DFT results

r2SCAN+rVV10 shifted to the HSE06 gap run on C24H24FeN6O2Se2 (P-1) finished: refractive index at long wavelengths = 1.81, electronic permittivity = 3.27, refractive index at 589 nm = 1.88, birefringence at long wavelengths = 0.496, birefringence at 589 nm = 0.561, onset of direct absorption at 1 per μm = 2.46 eV
r2SCAN+rVV10 shifted to the HSE06 gap run on ammonium pentaborate tetrahydrate (NH4B5O6(OH)4·2H2O) (Aea2) finished: refractive index at long wavelengths = 1.46, electronic permittivity = 2.15, refractive index at 589 nm = 1.47, birefringence at long wavelengths = 0.046, birefringence at 589 nm = 0.048, Abbe number = 87 [experiment: refractive index 1.431 (single crystal, at 589 nm, middle principal value)]
r2SCAN+U shifted to the HSE06 gap run on In2UMoO8 (Cmmm) finished: refractive index at long wavelengths = 2.25, electronic permittivity = 5.05, refractive index at 589 nm = 2.33, birefringence at long wavelengths = 0.291, birefringence at 589 nm = 0.390, onset of direct absorption at 1 per μm = 1.43 eV
r2SCAN+rVV10 shifted to the HSE06 gap run on C5H9NO6P2S (P-1) finished: refractive index at long wavelengths = 1.72, electronic permittivity = 2.96, refractive index at 589 nm = 1.75, birefringence at long wavelengths = 0.178, birefringence at 589 nm = 0.199, Abbe number = 38
r2SCAN shifted to the HSE06 gap run on BiNF3 (C2/c) finished: refractive index at long wavelengths = 1.64, electronic permittivity = 2.67, refractive index at 589 nm = 1.66, birefringence at long wavelengths = 0.093, birefringence at 589 nm = 0.097, Abbe number = 44
r2SCAN shifted to the HSE06 gap run on Zn2SiO4 (Pnma) finished: refractive index at long wavelengths = 1.78, electronic permittivity = 3.17, refractive index at 589 nm = 1.80, birefringence at long wavelengths = 0.028, birefringence at 589 nm = 0.029, Abbe number = 57 [experiment: Zn2SiO4 (phase not stated): size of the birefringence 0.009 (at 589 nm, biaxial form); Zn2SiO4 (willemite, R-3): refractive index 1.691 (at 589 nm)]
r2SCAN shifted to the HSE06 gap run on Bi2O3 (P4_2/nmc) finished: refractive index at long wavelengths = 2.37, electronic permittivity = 5.63, refractive index at 589 nm = 2.50, birefringence at long wavelengths = 0.011, birefringence at 589 nm = 0.016, onset of direct absorption at 1 per μm = 2.79 eV [experiment: Bi2O3 (P21/c): refractive index 2.45 (at 589 nm)]
r2SCAN+rVV10 shifted to the HSE06 gap run on IrSI (Pmmn) finished: refractive index at long wavelengths = 3.46, electronic permittivity = 12.0, birefringence at long wavelengths = 1.508, birefringence at 589 nm = 0.400, onset of direct absorption at 1 per μm = 1.07 eV, calculated onset above band gap = 0.10 eV
r2SCAN shifted to the HSE06 gap run on Sr2PdUO6 (C2/m) finished: refractive index at long wavelengths = 2.13, electronic permittivity = 4.53, refractive index at 589 nm = 2.21, birefringence at long wavelengths = 0.129, birefringence at 589 nm = 0.170, Abbe number = 16
r2SCAN shifted to the HSE06 gap run on Tl2CuCl3F (Cmmm) finished: refractive index at long wavelengths = 2.04, electronic permittivity = 4.15, refractive index at 589 nm = 2.12, birefringence at long wavelengths = 0.162, birefringence at 589 nm = 0.209, onset of direct absorption at 1 per μm = 2.71 eV
r2SCAN shifted to the HSE06 gap+SOC run on BiIrCl6 (C2) finished: refractive index at long wavelengths = 2.13, electronic permittivity = 4.52, refractive index at 589 nm = 2.26, birefringence at long wavelengths = 0.135, birefringence at 589 nm = 0.200, onset of direct absorption at 1 per μm = 2.66 eV
r2SCAN+U shifted to the HSE06 gap run on CsIn2WF8 (P-1) finished: refractive index at long wavelengths = 2.65, electronic permittivity = 7.03, refractive index at 589 nm = 1.49, birefringence at long wavelengths = 2.240, birefringence at 589 nm = 1.013, onset of direct absorption at 1 per μm = 0.87 eV
r2SCAN+rVV10 shifted to the HSE06 gap run on ordered ZrI1.5Cl1.5 (Amm2) finished: refractive index at long wavelengths = 3.04, electronic permittivity = 9.22, birefringence at long wavelengths = 2.239, birefringence at 589 nm = 1.625, onset of direct absorption at 1 per μm = 0.92 eV, calculated onset above band gap = 0.11 eV
r2SCAN+U+rVV10 shifted to the HSE06 gap run on MnF6 (P-1) finished: refractive index at long wavelengths = 2.12, electronic permittivity = 4.50, refractive index at 589 nm = 2.65, birefringence at long wavelengths = 0.627, birefringence at 589 nm = 1.219, onset of direct absorption at 1 per μm = 2.22 eV
r2SCAN+rVV10 shifted to the HSE06 gap run on RbTlGeOSe2 (C2/m) finished: refractive index at long wavelengths = 2.29, electronic permittivity = 5.22, refractive index at 589 nm = 2.45, birefringence at long wavelengths = 0.227, birefringence at 589 nm = 0.269, Abbe number = 9.4
r2SCAN+rVV10 shifted to the HSE06 gap run on TlBeBr3 (C2/m) finished: refractive index at long wavelengths = 2.00, electronic permittivity = 4.01, refractive index at 589 nm = 2.06, birefringence at long wavelengths = 0.036, birefringence at 589 nm = 0.039, Abbe number = 25
r2SCAN shifted to the HSE06 gap run on TiSnGeO6 (P-31c) finished: refractive index at long wavelengths = 2.11, electronic permittivity = 4.44, refractive index at 589 nm = 2.16, birefringence at long wavelengths = 0.099, birefringence at 589 nm = 0.106, Abbe number = 27
r2SCAN+rVV10 shifted to the HSE06 gap run on Ba4BiAsO (I4mm) finished: refractive index at long wavelengths = 2.86, electronic permittivity = 8.16, refractive index at 589 nm = 3.47, birefringence at long wavelengths = 0.048, birefringence at 589 nm = 0.402, onset of direct absorption at 1 per μm = 1.15 eV
r2SCAN+U shifted to the HSE06 gap run on MnTiTeO6 (P-31c) finished: refractive index at long wavelengths = 2.08, electronic permittivity = 4.33, refractive index at 589 nm = 2.15, birefringence at long wavelengths = 0.148, birefringence at 589 nm = 0.166, Abbe number = 19
r2SCAN shifted to the HSE06 gap run on Ag4BeF6 (Cc) finished: refractive index at long wavelengths = 1.79, electronic permittivity = 3.20, refractive index at 589 nm = 1.85, birefringence at long wavelengths = 0.064, birefringence at 589 nm = 0.081, onset of direct absorption at 1 per μm = 2.80 eV
r2SCAN+U shifted to the HSE06 gap run on RbMgMoF6 (Imma) finished: refractive index at long wavelengths = 1.47, electronic permittivity = 2.18, refractive index at 589 nm = 1.49, birefringence at long wavelengths = 0.016, birefringence at 589 nm = 0.017, Abbe number = 63
r2SCAN+rVV10 shifted to the HSE06 gap run on YGaPo2 (R-3m) finished: refractive index at long wavelengths = 3.59, electronic permittivity = 12.9, refractive index at 589 nm = 4.84, birefringence at long wavelengths = 0.015, birefringence at 589 nm = 0.022, onset of direct absorption at 1 per μm = 1.67 eV
r2SCAN shifted to the HSE06 gap run on La6Al2GeS14 (P3) finished: refractive index at long wavelengths = 2.48, electronic permittivity = 6.17, refractive index at 589 nm = 2.63, birefringence at long wavelengths = 0.042, birefringence at 589 nm = 0.047, Abbe number = 14
r2SCAN+U shifted to the HSE06 gap run on Cr3Ti3Nb2O16 (P1) finished: refractive index at long wavelengths = 2.28, electronic permittivity = 5.22, refractive index at 589 nm = 2.49, birefringence at long wavelengths = 0.250, birefringence at 589 nm = 0.496, onset of direct absorption at 1 per μm = 1.95 eV
r2SCAN+rVV10 shifted to the HSE06 gap run on NaTl3In2Cl6 (C2/m) finished: refractive index at long wavelengths = 2.21, electronic permittivity = 4.88, refractive index at 589 nm = 2.42, birefringence at long wavelengths = 0.095, birefringence at 589 nm = 0.245, onset of direct absorption at 1 per μm = 2.37 eV
r2SCAN shifted to the HSE06 gap run on SrMgP2O7 (P21/c) finished: refractive index at long wavelengths = 1.60, electronic permittivity = 2.55, refractive index at 589 nm = 1.61, birefringence at long wavelengths = 0.013, birefringence at 589 nm = 0.014, Abbe number = 84
r2SCAN shifted to the HSE06 gap run on 6H-Ba3DyRu2O9 finished: refractive index at long wavelengths = 2.43, electronic permittivity = 5.92, refractive index at 589 nm = 2.30, birefringence at long wavelengths = 0.340, birefringence at 589 nm = 0.763, onset of direct absorption at 1 per μm = 1.72 eV
r2SCAN shifted to the HSE06 gap run on BiAlF6 (R-3) finished: refractive index at long wavelengths = 1.57, electronic permittivity = 2.46, refractive index at 589 nm = 1.59, birefringence at long wavelengths = 0.000, birefringence at 589 nm = 0.000, Abbe number = 51
r2SCAN+U shifted to the HSE06 gap run on BiFePaO6 (Cmm2) finished: refractive index at long wavelengths = 2.33, electronic permittivity = 5.42, refractive index at 589 nm = 2.48, birefringence at long wavelengths = 0.170, birefringence at 589 nm = 0.142, onset of direct absorption at 1 per μm = 1.72 eV
r2SCAN shifted to the HSE06 gap run on Li5TcO6 (C2/m) finished: refractive index at long wavelengths = 2.47, electronic permittivity = 6.12, refractive index at 589 nm = 2.78, birefringence at long wavelengths = 0.076, birefringence at 589 nm = 0.126, onset of direct absorption at 1 per μm = 2.79 eV
r2SCAN+rVV10 shifted to the HSE06 gap run on CsAuPuSe3 (Cmcm) finished: refractive index at long wavelengths = 3.02, electronic permittivity = 9.10, refractive index at 589 nm = 2.09, birefringence at long wavelengths = 0.946, birefringence at 589 nm = 1.282, onset of direct absorption at 1 per μm = 0.95 eV
r2SCAN+rVV10 shifted to the HSE06 gap run on C28H28Br2Cd2N4O10 (P-1) finished: refractive index at long wavelengths = 1.71, electronic permittivity = 2.92, refractive index at 589 nm = 1.75, birefringence at long wavelengths = 0.317, birefringence at 589 nm = 0.350, Abbe number = 27